PBEsol predicts that Ti5VAu2 in #115 has a formation energy of -0.37 eV/atom.
SCAN predicts that WNiPt3 in Cm (remark: doubtful: it includes the strain energy of another functional's geometry) has a formation energy of -0.32 eV/atom.